According to DFT-r2SCAN, HfSc₃Na₃O₈ (R3̄m) has an energy separation ΔE to the next valence band of 0.00 eV.
At the r2SCAN+rVV10 level, LiK₂SbBr₆ (R3̄) shows an energy separation ΔE to the next valence band of 0.81 eV.
At the r2SCAN+rVV10 level, MoTeSe (P6̄m2) shows an energy separation ΔE to the next valence band of 0.53 eV.
At the DFT-r2SCAN level, Sc₂ErLi₃Se₆ (C2/m) shows an energy separation ΔE to the next valence band of 0.00 eV.
According to DFT-r2SCAN, Zn3Ti2O7 (Cmc21) has an energy separation ΔE to the next valence band of 0.00 eV.
According to r2SCAN+rVV10, CdBa₂SbP (P2₁/m) has an energy separation ΔE to the next valence band of 0.48 eV.
According to DFT-r2SCAN, GaAg₂SbS₄ (Pmn2₁) has an energy separation ΔE to the next valence band of 0.08 eV.
At the DFT-r2SCAN level, NdBaNaGe₃O₉ (P2₁2₁2₁) shows an energy separation ΔE to the next valence band of 0.00 eV.
At the DFT-r2SCAN level, Mo₃W₂Mg₅Sr₁₀O₃₀ (C2/m) shows an energy separation ΔE to the next valence band of 0.00 eV.
At the r2SCAN+rVV10 level, AuFr₅H₄ (Immm) shows an energy separation ΔE to the next valence band of 0.09 eV.
According to DFT-r2SCAN, Ca₃(BO₃)₂ (calcium orthoborate) (R3̄c) has an energy separation ΔE to the next valence band of 0.00 eV.
At the r2SCAN+rVV10 level, CsLiSe (P4/nmm) shows an energy separation ΔE to the next valence band of 0.00 eV.
At the DFT-r2SCAN level, GaZnLiF₆ (P4₂nm) shows an energy separation ΔE to the next valence band of 0.00 eV.
At the r2SCAN+rVV10 level, HfZr3S8 (R-3m) shows an energy separation ΔE to the next valence band of 0.02 eV.
According to DFT-r2SCAN, α-PbAlO₄B has an energy separation ΔE to the next valence band of 0.43 eV.
According to r2SCAN+rVV10, anti-Ruddlesden-Popper Ca₄Sb₂O (I4/mmm) has an energy separation ΔE to the next valence band of 0.00 eV.
According to DFT-r2SCAN, HoLiSe₂ (R3̄m) has an energy separation ΔE to the next valence band of 0.00 eV.
According to DFT-r2SCAN, Sr(N3)Cl (P21/m) has an energy separation ΔE to the next valence band of 0.00 eV.
According to r2SCAN+rVV10, BiYOS₂ (P4/nmm) has an energy separation ΔE to the next valence band of 0.00 eV.
According to DFT-r2SCAN, In₂Cs₃F₉ (P3̄m1) has an energy separation ΔE to the next valence band of 0.00 eV.
At the DFT-r2SCAN level, Sr6N3BrF2 (P-3m1) shows an energy separation ΔE to the next valence band of 0.00 eV.
At the DFT-r2SCAN level, NaK₂BO₃ (C2) shows an energy separation ΔE to the next valence band of 0.00 eV.
According to DFT-r2SCAN, SrAlO(BO3) (Pccn) has an energy separation ΔE to the next valence band of 0.00 eV.
According to r2SCAN+rVV10, SmRb₃Cl₆ (P2₁/c) has an energy separation ΔE to the next valence band of 0.00 eV.